DFT results

Compound & Space group & Method & Result & lab value \\
\hline
Ba$_{2}$LaCu$_{3}$O$_{6}$ & No. 123 & HSE06 hybrid DFT & highest Cu on-site moment magnitude within atom-centered spheres 0.68 μB & - \\
K2MnIn2O6 & C2/m & r2SCAN+U & calculated VBM–CBM gap 2.66 eV & - \\
Nd$_{2}$Ti$_{2}$O$_{7}$ (neodymium dititanate) & No. 4 & r2SCAN meta-GGA & bulk modulus 160 GPa & - \\
TaFe4Zn & F-43m & r2SCAN meta-GGA & D(E$_{F}$) with spin-orbit interaction 0.46 per eV per atom; cohesion energy calculated with SO coupling 4.56 eV/atom & - \\
Ni$_{5}$Zn$_{2}$Si & No. 139 & r2SCAN meta-GGA & unscreened plasma energy of the conduction electrons 4.78 eV; minimum unscreened plasma energy over polarizations 4.23 eV; position of the lowest plasmon resonance 16.48 eV; plasmonic quality factor −ε$_{1}$/ε$_{2}$ at 633 nm 0.53; solar energy absorption of an opaque layer 38 %; daylight transmission at 10 nm thickness 30 % & - \\
ZrO$_{2}$ (zirconium dioxide) & No. 61 & r2SCAN meta-GGA & first-order pressure coefficient of the electronic gap 19.0 meV/GPa; calculated band-gap deformation potential dE_g/d ln V -3.37 eV; calculated derivative of the smallest direct gap with respect to ln V -3.37 eV; inverse volume compressibility 177 GPa & bulk modulus = 290 GPa (OI) \\
Sr6Ag5Sn & Cmmm & r2SCAN meta-GGA & imaginary part of the interband dielectric function at 3 eV 6.1; imaginary part of the interband dielectric function at 5 eV 3.8 & - \\
HfTi$_{2}$C$_{2}$ & No. 166 & r2SCAN meta-GGA & electron occupation of the 5d subshell per hafnium atom 2.9; electron occupation of the 3d subshell per titanium atom 2.7; DOS-weighted average of E − E$_{F}$ over occupied Ti 3d states -2.00 eV; electron occupation of the 2p subshell per carbon atom 3.4; DOS-weighted average of E − E$_{F}$ over occupied C 2p states -3.27 eV & - \\
Ba$_{2}$Cu$_{2}$Zn$_{3}$ & No. 12 & r2SCAN meta-GGA & ⟨V$_{Bader}$⟩(Ba) 29.3 Å3; ⟨V$_{Bader}$⟩(Cu) 19.1 Å3; ⟨V$_{Bader}$⟩(Zn) 20.9 Å3 & - \\
BaLaNi$_{2}$ & No. 38 & r2SCAN meta-GGA & mean net atomic charge of Ba from Bader analysis 1.00 e; mean net atomic charge of La from Bader analysis 1.07 e; mean net atomic charge of Ni from Bader analysis -1.03 e & - \\
Mg6IrIn2 & P-62m & r2SCAN meta-GGA & width of the photon-energy range with hyperbolic dispersion 0.00 eV; mean ε2 over 800–2500 nm (interband only, no Drude term) 48 & - \\
K$_{2}$(H$_{6}$TeO$_{6}$)(SeO$_{4}$) (potassium selenate tellurate) & No. 15 & r2SCAN shifted to the HSE06 gap & energy at which direct absorption first reaches 1 per micrometre 6.06 eV; calculated excess of the optical onset over the energy gap 0.35 eV; energy at which direct absorption first reaches 10 per micrometre 6.87 eV; direct absorption coefficient at 589 nm 0.00 per μm; ideal solar conversion efficiency of a 0.5 micron thick PV cell without phonon-assisted absorption 0.0 % & - \\
Sc$_{2}$Pd$_{9}$Cu & No. 123 & r2SCAN meta-GGA & free-carrier plasma frequency 3.80 eV; root-mean-square Fermi velocity 2.86 ×10⁵ m/s; product of resistivity and mean free path 12.0 ×10⁻¹⁶ Ω m²; minimum plasma frequency 3.16 eV; largest intraband plasma frequency 4.08 eV; electrical resistivity times electron mean free path (ρ·λ) for transport along the best axis 11.1 ×10⁻¹⁶ Ω m² & - \\
beta-osmium tetraphosphide & - & r2SCAN meta-GGA & energy offset between the first and second valence bands 0.23 eV & - \\
PdHfF$_{6}$ & No. 163 & r2SCAN meta-GGA & mean Pd spin moment together with the spin it induces in its surroundings 2 μB & - \\
Sr$_{2}$AmNbO$_{6}$ & No. 14 & r2SCAN meta-GGA & electron DOS mass m$_{de}$ 2.3 m0; electron effective density of states (Nc) at 300 K 8.9e+19 cm⁻³; energy distance to the next-lowest conduction band with the same spin orientation 0.00 eV; energy offset to the CBM of the other spin channel 1.04 eV; hole effective mass 5.1 m0; hole DOS effective mass 3.3 m0 & - \\
SnSbSe$_{4}$ & No. 12 & r2SCAN+rVV10 & imaginary part of the interband dielectric function at 3 eV 8.4; imaginary part of the interband dielectric function at 5 eV 13 & - \\
Zr$_{2}$AsSe$_{2}$ & No. 166 & r2SCAN+rVV10 & DOS-weighted average of E − E$_{F}$ over occupied Se 4p states -3.20 eV & - \\
Li$_{2}$TlYBr$_{6}$ & No. 146 & r2SCAN+SOC & energy separation of the spin-split valence bands 17 meV; conduction-band spin splitting Δ$_{c}$ 280 meV & - \\
CrTi$_{2}$Se$_{4}$ & No. 12 & r2SCAN meta-GGA & mean atomic volume 20.3 Å³/atom & - \\
Bi$_{2}$CoTiO$_{6}$ & No. 6 & r2SCAN+U & Néel transition temperature 6.6 K; mean-field estimate of the ordering temperature 11 K; Weiss constant θ -10 K; spin-wave bandwidth 1.9 meV; maximum spin wave speed c$_{max}$ 1.1 km/s; velocity of the slowest spin waves 0.42 km/s & - \\
TiCrAs & P-62m & r2SCAN meta-GGA & mean net atomic charge of Ti from Bader analysis 1.25 e; mean net atomic charge of Cr from Bader analysis 0.41 e; mean net atomic charge of As from Bader analysis -1.66 e & - \\
Y$_{8}$P$_{3}$NSe$_{3}$ & No. 166 & r2SCAN meta-GGA & free-carrier plasma frequency 2.92 eV; root-mean-square Fermi velocity 3.86 ×10⁵ m/s; product of resistivity and mean free path 25.2 ×10⁻¹⁶ Ω m²; minimum plasma frequency 2.28 eV; largest intraband plasma frequency 3.19 eV; electrical resistivity times electron mean free path (ρ·λ) for transport along the best axis 21.6 ×10⁻¹⁶ Ω m² & - \\
LaSbS$_{3}$ & No. 14 & r2SCAN+SOC & energy separation of the spin-split valence bands 0.00 meV; valence-band spin-splitting coefficient α 0.00 eV Å; conduction-band spin splitting Δ$_{c}$ 0.00 meV; spin-splitting coefficient α$_{CB}$ 0.00 eV Å & - \\